- nickel(II) telluride (space group R-3m, No. 166), r2SCAN-relaxed structure: HSE06 + Boltzmann transport with a constant mean free path (remark: the same calculation in r2SCAN missed its lab check; without dispersion, so weakly bound layers or chains may lie too far apart) effective carrier density derived from the magnitude of the averaged Hall coefficient at 295 K 3.37 ×10²² cm⁻³, Hall mobility at 295 K normalized to a 1 nm mean free path 1.61 cm² V⁻¹ s⁻¹
- wz-GaN:Ca,Zr with 25% Ca and 25% Zr as percentages of all cation sites, zero stress, one Ga24Ca12Zr12N48 special quasirandom structure (SQS), single-domain: hybrid DFT (HSE06) (remark: the same calculation in r2SCAN+rVV10 missed its lab check) piezoelectric coefficient d33 26.7 pm/V, piezoelectric coefficient d31 -9.9 pm/V, piezoelectric coefficient d15 -3.6 pm/V, piezoelectric strain coefficient d33,f of a laterally clamped film, along c 13.08 pm/V